| compound | space group | system | theory | remark | result |
|---|---|---|---|---|---|
| dissociation of adsorbed Ir(cyclo[C(CHCH3)CHCHCHCH])(CO)2 into Ir(CO)2* and cyclo[C(CHCH3)CHCHCHCH]* on Ir(111) | - | - | r2SCAN+rVV10//rev-vdW-DF2 | this method puts whole depositions too far uphill | ΔrE for separately adsorbed species -0.08 eV |
| clean CoSi2(111) surface with Si–Co–Si trilayer termination | - | surface Co atom (bonded to 7 Si, and to Cl of the adsorbate; 0.5 Å below the adsorbate-free surface's top heavy atom; one of 2 alike) beside reacted SiCl4 (split into Cl2Si (on Co) and 2 × Cl (on Co and Si)), at a coverage of 0.91/nm² | RPBE ΔSCF on r2SCAN+rVV10 geometries | its lab check passed, but had no case like this; its calibration, in a metal, may not carry over; other products may be lower | Co 2p3/2 core-level binding energy relative to EF (calibrated against one experimental peak) 778.35 eV |
| α-cristobalite SiO2(101) surface with 4.9 single silanol groups per nm² | - | O atom (in C9H24HfN3O3; bonded to 2 O) of the adsorbed product of the step O-Hf(NEtMe)3* + O3 → O-Hf(NEtMe)2(NMeCHMe-OOOH)* (earlier: Hf(NEtMe)4 binds at O-H and loses NEtMe as HNEtMe), at a coverage of 0.61/nm² | r2SCAN ΔSCF on r2SCAN+rVV10 geometries | not checked against measurements; the product may have lower forms | initial-state part of the O 1s shift (relative to O bonded to 2 O in gaseous O3) -4.42 eV |
| 3C-SiC | - | Au at an interstitial site | DD-RSH-CAM + a hydrogenic model with r2SCAN's band mass | a lower state may be missing; spin-orbit coupling matters here, and is left out; less sure for a partly filled d or f shell; this method missed its lab check | (+/0) thermodynamic transition level above the valence band edge 2.40 eV; (+/0) thermodynamic transition level below the conduction band edge 0.04 eV |
| WCl6 adsorbed on hydroxylated monoclinic ZrO2(-111), with 4.5 bridging OH per nm² | - | coverage 0.75 per nm², reacted: split into WCl5 (on O and Zr) and Cl (on Zr), 1 W-Cl bond opened | ωB97M-V//r2SCAN+rVV10 | not checked against measurements; other products may be lower | reactive adsorption energy from the gas (negative if exothermic) -3.87 eV |
| clean Si(111)-(2×2) adatom reconstruction | - | reaction B2H6(g) → BH3* + BH3(g) (dissociative adsorption; one BH3 stays on the Si rest atom) at an adatom and the nearest rest atom (bare Si and bare Si), 1.54 nm² slab cell | HSE06-D3(BJ)//r2SCAN+rVV10 | not checked against measurements | E_ads of the unreacted molecule (negative = bound) -0.37 eV; energy change on going from the separated reactants to the separated products 0.57 eV |
| CH3CH2CH2CH3 adsorbed on Al-terminated Al3Ti(110) | - | - | rev-vdW-DF2 | - | vibrational zero-point energy change accompanying adsorption 0 eV; net charge of the adsorbed species by Bader analysis -0.08 e; ΔΦ upon adsorption (1 adsorbate per 1.4 nm²) -0.10 eV; harmonic ν_max of the adsorbate 2998 1/cm |
| AgAuZn2 | Fm-3m | relaxed using the r2SCAN functional | PBEsol + Boltzmann transport with a constant mean free path | the same calculation in r2SCAN missed its lab check | apparent carrier density 1/(e·abs(⟨RH⟩)) at 295 K 12.3 ×10²² cm⁻³; Hall mobility per nanometre of carrier mean free path (T = 295 K) 0.597 cm²/(V s) |
| gaseous CS2 | - | name: carbon disulfide | ωB97M-V//ωB97X-D3(BJ) | - | S 3p character of the added electron's orbital in the geometry-optimised anion 50 %; C 2p character of the added electron's orbital in the geometry-optimised anion 34 %; C 2s character of the added electron's orbital in the geometry-optimised anion 6 %; fraction of the relaxed anion's excess-electron orbital outside the occupied free-atom shells 10 %; √⟨r²⟩ of the excess-electron orbital at the anion's equilibrium structure 2.0 Å |
| wurtzite AlN | - | Li at the Al position, neutral defect with 2 unpaired electrons, concentration 1 × 10²⁰ cm⁻³, directionally averaged | PBEsol (partly with r2SCAN force constants) + T-matrix and Boltzmann transport | the same calculation in r2SCAN missed its lab check; leaves out scattering by the defect's spin or reorientation; the change in the bonds probably reaches beyond the atoms calculated; rough, as its electronic state depends on the k-points; sensitive to a small gap between the defect's levels | suppression of the phonon thermal conductivity at room temperature 59 %; increase in inverse thermal conductivity at room temperature 4.6 m K/kW |
| InGaZnO4 in the amorphous phase | - | In atom (bonded to 4 O; 3.33 Å from the defect) at an O vacancy holding one H (charge +1; as H on metal; the missing O was bonded to 2 Ga and 1 Zn; nearest metals Ga at 1.8 Å, Zn at 2.0 Å, Ga at 2.8 Å, Zn at 3.2 Å and In at 3.3 Å) | DFT (r2SCAN) | such values missed their lab check, which had only other elements; a learned potential made the glass | ¹¹⁵In nuclear quadrupole coupling constant (C_Q) 204 MHz; quadrupolar asymmetry 0.21 |
| isolated neutral Cr–Pb diatomic system | - | lowest-lying state found, classical elastic scattering, repulsive part of the interaction, vs. relative kinetic energy | scalar-relativistic MP2 | not checked against measurements | momentum-transport cross section for collisions at 100 eV 4.90 Å²; momentum-transport cross section for collisions at 300 eV 3.01 Å²; momentum-transport cross section for collisions at 1000 eV 1.65 Å² |
| NH2 dissociation to NH + H on Rh(111) with 7.9 preadsorbed NH per nm² | - | simulation cell of 1.01 nm² in the surface plane | optB88-vdW//rev-vdW-DF2 | not checked against measurements; the layer rearranges into a higher form than its reference, and a lower one may exist | ΔrE for separately adsorbed species 0.69 eV |
| amorphous indium gallium zinc oxide with an atomic ratio of In:Ga:Zn = 1:3:6 | - | Zn atom (bonded to 4 O; 3.60 Å from the defect) at interstitial H (charge -1; as H on metal; nearest metals Zn at 1.6 Å, Ga at 2.4 Å, Zn at 2.8 Å, Zn at 2.9 Å and Zn at 3.0 Å) | HSE06 on r2SCAN geometries | such values missed their lab check; a learned potential made the glass; usually not the lowest form at this charge | ⁶⁷Zn quadrupole coupling constant (C_Q) 21.4 MHz |
| H2S adsorbed on θ-TaN(0001) whose next N layer is fully replaced by NH | - | molecularly adsorbed at 1.12 per nm² | rev-vdW-DF2 | not checked against measurements; an idealized termination | adsorption energy, negative when adsorption is favourable -0.22 eV |
| interstitial H in amorphous In-Ga-Zn-O with an In:Ga:Zn atomic ratio of 1:1:2 | - | sample #2, 162 atoms | r2SCAN + transition-state theory | a learned potential made the glass; not checked against measurements | proton-to-deuteron diffusion coefficient ratio at 100 °C 1.5; proton-to-deuteron diffusion coefficient ratio at 200 °C 1.5; proton-to-deuteron diffusion coefficient ratio at 300 °C 1.5; proton-to-deuteron diffusion coefficient ratio at 400 °C 1.4 |
| monoclinic ZrO2, space group P21/c, with Sn substituted on 37.5% of the cation sublattice | - | zero external stress, random alloy modelled by one Zr20Sn12O64 SQS | DFT-LDA | not checked against measurements; the monoclinic phase is strongly distorted | computed band gap (counting any defect levels) 3.15 eV |
| bare Ru(0001) surface | - | surface Ru atom (bonded to 9 Ru, and to 2 C of the adsorbate; 0.1 Å above the adsorbate-free surface's top heavy atom) beside intact adsorbed hexafluorobutadiene, at a coverage of 0.99/nm² | RPBE ΔSCF on r2SCAN+rVV10 geometries | its lab check passed, but had no case like this | Ru 3d5/2 core-level binding energy relative to EF (calibrated against one experimental peak) 279.79 eV; Ru 3d5/2 CLS relative to the substrate component -0.20 eV |
| bare NiSi(010), in the setting Pnma, whose b is the shortest axis | - | C atom (in C3H10AlN; bonded to 3 H and N; one of 3 alike) of reacted AlH3(NMe3) (split into C3H11AlN (on Ni and Si) and H (on Si)), coverage 0.89 per nm² | RPBE ΔSCF on r2SCAN+rVV10 geometries | its lab check passed, but had no case like this; the thin slab distorts; the surface is metastable, as it has a lower form; other products may be lower; the hole is probably overscreened in this small cell | C 1s core-level binding energy relative to EF (calibrated against one experimental peak) 286.93 eV |
| the gas-phase reaction ZnCl2 → ZnCl + Cl | - | - | ωB97M(2)//PBE0-D3(BJ) | - | 298 K enthalpy of reaction 428.0 kJ mol⁻¹ |
| InAs (space group F-43m) doped with 2.8×10²⁰ cm⁻³ Si occupying 1.56% of the In sublattice | - | neutral dopant repeated periodically, cell clamped at the dopant-free r2SCAN+rVV10 lattice, SO coupling ignored | TASK on r2SCAN geometries | the same calculation in HSE06 missed its lab check; the sampled k-points may miss some valleys | increase in the absorption threshold energy on adding the same number of electrons to the undoped host in jellium 1.221 eV; optical mass of the pristine host at the same free-electron density with compensating jellium 0.255 m0; unscreened plasma energy ħω_p of the undoped host at the same electron density in jellium 1.23 eV |
| the gas-phase dissociative ionization e⁻ + FeOCl → FeCl + O⁺ + 2 e⁻ | - | - | r2SCAN-D4//ωB97X-D3(BJ) | not checked against measurements; a ground state's spin is unsure | thermochemical reaction threshold ΔE(0 K) 18.77 eV |
| a-HfO2 slab with 6.7 surface OH per nm² | - | reaction O-H* + HfCp(OMe)3 → O-Hf(C5H5)(OMe)2* + MeOH (HfCp(OMe)3 = (cyclopentadienyl)trimethoxohafnium) at a full inhibitor layer of bis(dimethylamino)dimethylsilane (bound by SiMe2(NMe2)2 + H* → SiC4H12N* + C2H7N; 1.7 per nm²), less one molecule per cell,, lateral cell area: 1.19 nm² | ωB97M-V//r2SCAN+rVV10 | not checked against measurements; one patch of a glass that a learned potential made | transition-state energy relative to the separated reactants -1.72 eV; activation barrier from the adsorbed state 0.51 eV; ETS(inhibited) − ETS(uninhibited), each at its best site 0.34 eV; reaction energy from the separated reactants to the adsorbed products -1.76 eV; ΔEr for non-interacting reactants going to non-interacting products -1.73 eV |
| amorphous indium gallium zinc oxide with an atomic ratio of In:Ga:Zn = 2:1:1 | - | In atom (bonded to 4 O and 1 H; to 5 O without the defect; 1.94 Å from the defect) at an O vacancy holding one H (charge +1; as H on metal; the missing O was bonded to 3 In and 1 Zn; nearest metals Zn at 1.9 Å, In at 2.1 Å, In at 2.5 Å, In at 2.6 Å and Zn at 3.5 Å) | LAK on r2SCAN geometries | such values missed their lab check, which had only other elements; a learned potential made the glass | ¹¹⁵In nuclear quadrupole coupling constant (C_Q) 213 MHz |
| polar orthorhombic (Pca21) ZrO2 with Ce on 6.25% of the cation sites | - | (001) film at +2% biaxial strain, one quasi-random Zr30Ce2O64 cell, single domain, axis 1 the long one and 3 along the polarization as counted from fluorite | DFT (r2SCAN) | not checked against measurements | clamped-film piezoelectric coefficient d33,f along the film normal -6.59 pm/V |
| EtCOOH adsorbed on amorphous Al2O3 with 7.2 OH per nm² | - | molecularly adsorbed at 0.90 per nm² | rev-vdW-DF2//r2SCAN+rVV10 | not checked against measurements; one small patch, and a learned potential made the glass; the surface is metastable, as it has a lower form | adsorption energy, negative when adsorption is favourable -1.33 eV |
| pristine Re(0001) surface | - | etch step HF(g) → F (on 3 Re) + H (on 3 Re) (HF breaking its H-F bond), lateral cell area of 1.05 nm² | r2SCAN+rVV10 | - | transition-state Bader charge of the reacting F atom -0.68 e; transition-state Bader charge of the reacting H atom 0.18 e |
| interstitial N in a stack of monoclinic HfO2(001) between TiN(111) electrodes | - | 1.4 Å from the electrode's outer plane at interface 1, 6.3×10¹³ per cm² | DFT (r2SCAN) | one site in one model; not checked against measurements | formation energy with the electron reservoir at the electrode Fermi level and N2 molecules as the atomic reservoir -3.24 eV |
| Cu3P | P63cm | - | r2SCAN+rVV10//rev-vdW-DF2 | not checked against measurements | enthalpy of formation at 298 K from solid Cu and black phosphorus (harmonic approximation) -0.052 eV atom⁻¹ |
| an O vacancy with added 2 H near the interface of orthorhombic Hf0.5Zr0.5O2(100) on amorphous SiO2 | - | 0.7 Å into the orthorhombic Hf0.5Zr0.5O2 from interface 1 | DFT (r2SCAN) | one site in one model; not checked against measurements | passivation reaction energy (negative if exothermic) exchanging atoms with H2 molecules (Fermi level at mid-gap of orthorhombic Hf0.5Zr0.5O2) -0.65 eV |
| second transition state in the aqueous cleavage of the Si-O bond of Si(OH)3-OAs(OH)2 (a cluster model of arsenic-doped oxide) by F⁻ | - | 3 further explicit waters, etchant at 1 mol/L, associative path; at this point: Si-O breaks | ωB97M-V/SMD//B3LYP-D4 | - | WBI of the Si–O bond to the leaving group 0.24; IAO-derived charge of the silicon center 1.92 e; IAO-derived partial atomic charge on the O being displaced -0.95 e |
| isolated Mo adatom on Co(0001) with 25% Ru in the top layer | - | - | transition-state theory on r2SCAN+rVV10 with RPBE's prefactor | not checked against measurements; the added element's arrangement is assumed | adatom hop rate per path along the easy diffusion direction at 25 °C 4.3e+07 s⁻¹; adatom hop rate per path along the easy diffusion direction at 100 °C 4e+08 s⁻¹; adatom hop rate per path along the easy diffusion direction at 250 °C 5.1e+09 s⁻¹; adatom hop rate per path along the easy diffusion direction at 400 °C 2.1e+10 s⁻¹ |